HSE06 hybrid DFT gives Cr_Cu (2-fold site) in paramelaconite (Cu₄O₃) (site fraction 1/16) (remark: doubtful: it includes the strain energy of another functional's geometry) a ΔE_sub of -0.3 eV.
r2SCAN+D3(BJ) gives neutral Oᵢ in trigonal TaPt₂S₃Se₃ in P3m1, no. 156 (36 atoms per supercell, pure elements as reference) a defect formation energy of -0.9 eV.